Computed values

Cs₂AgCl in P4/mmm by DFT-r2SCAN -> ε_∞ 4.77, frequency of the lowest-lying optical mode 38 cm^-1, wavenumber of the highest vibrational mode at the Brillouin zone center with TO–LO splitting 143 cm^-1, ν(Ag) for oscillation in unison with its own images 49 cm^-1
ThCo in Cmcm by DFT-r2SCAN -> E_form -0.17 eV per atom
AgTaSe₂ in P6₃/mmc by r²SCAN+rVV10 -> E_form -0.61 eV per atom
anti-bixbyite Mg₃P₂ by DFT-r2SCAN -> magnetic moment per atom 0.00 μ_B/atom
FeAuSe₂ in I-42d by r²SCAN+rVV10 (remark: the magnetic order is undecided) -> maximum local moment m_max 3.38 μB, μ_0M_s 0.00 T
rhombohedral CsPbF₃ by DFT-r2SCAN -> static dielectric constant ε_0 13.6
Zn₂Se₄O₉ in C2 by r²SCAN+rVV10 -> calculated density 4.68 g cm⁻³, cohesion energy 3.64 eV per atom
CsAg₂Bi in R-3m by r²SCAN+rVV10 -> magnetic moment per atom 0.00 μ_B/atom
Ga2Se5 in P-1 by DFT-HSE06 -> calculated lowest direct bandgap 2.48 eV
Cu₂GaRhO₄ in R-3m by DFT-r2SCAN -> r2SCAN-calculated ε_inf 7.31
Li2PtSi in P42/mmc by DFT-r2SCAN -> optical transmission window width above the lowest-energy plasmon 0.00 eV, width of the hyperbolic energy window 0.00 eV, C* 13, perceptual lightness L* 78, CIELAB red–green component -4, CIELAB b* 12
BaLaCrS₄ in I4mm by r²SCAN+rVV10 -> energy separation to the next band at the valence band maximum 0.01 eV, minimum energy separation to the next conduction band for states near the CBM 0.13 eV, minimum VB1–VB2 splitting over states near the VBM 0.00 eV
PbGe₅Te₆ in P3m1 by r²SCAN+rVV10 -> calculated density 6.54 g cm⁻³, decomposition energy ΔE_d (compound minus competing phases) 39 meV/atom, cohesion energy 3.30 eV per atom
K₄CdP₂ in R-3m by G0W0 with spin-orbit coupling -> calculated bandgap 1.97 eV
NaBiTi₂O₆ in Pmc2₁ by DFT-HSE06 -> calculated bandgap 3.75 eV; vs experimental value: Na0.5Bi0.5TiO3 (alloy, R3c): optical gap = 3.03 eV (ceramic, direct-gap Tauc plot, UV-visible Tauc plot)
ZrCo₃B₂ in P6/mmm, compare: mixture by BEEF-vdW -> E_f (BEEF-vdW) -0.513 eV per atom, BEEF-vdW ensemble standard deviation of the formation energy 0.076 eV per atom, spread in the energy relative to the mixture of competing phases 63 meV/atom, share of ensemble functionals that energetically favor it over the mixture of competing phases 53 %
NaInSnO₄ in Pnma by DFT-r2SCAN -> incompressibility 118 GPa
PdBi in P6₃/mmc by DFT-r2SCAN -> r2SCAN resistivity of a square wire of width 8 nm at 300 K 23.2 μΩ cm
CaCuO2 in Amm2 by rev-vdW-DF2 -> volume 12.2 Å³/atom
Nd₂Hf₂O₇ pyrochlore by DFT-r2SCAN -> shear modulus μ 100 GPa, E-modulus 254 GPa
BaZnSbH in P3m1 by G0W0 with spin-orbit coupling -> calculated bandgap 1.67 eV
MgIn₂Te₄ in I-42m by r²SCAN+rVV10 -> lowest Γ-point optical vibrational wavenumber 49 cm^-1, wavenumber of the highest vibrational mode at the Brillouin zone center with TO–LO splitting 267 cm^-1
rock salt LaP by DFT-r2SCAN -> effective hole mass m_h* along the direction of largest mass 0.379 mₑ, energy separation to the next band at the valence band maximum 0.00 eV, conduction-band complexity factor 5.5
PtCu₂Be₃ in R3m by isotropic Eliashberg theory in PBEsol -> superconducting critical temperature T_c from the isotropic Eliashberg equations 0.8 K